First-principles data

[HSE06@PBE] Li2GeO3 [Cmc21], (110) surface, 14.3 Å film: E_vac − E_CBM = 2.15 eV